Simulation summary

amorphous InGaZnO4 of low density (5.53 g/cm³), O atom (bonded to 2 Ga and 2 Zn; to 2 Ga and 1 Zn without the defect; 3.76 Å from the defect) at interstitial H (charge +1; as a hydroxyl; nearest metals In at 2.5 Å, Zn at 2.6 Å, Zn at 2.8 Å, Ga at 2.9 Å and Zn at 3.2 Å) / r2SCAN (remark: such values missed their lab check; a learned potential made the glass) / C_Q (e²qQ/h) of ¹⁷O: 3.97 MHz / quadrupole asymmetry parameter η: 0.34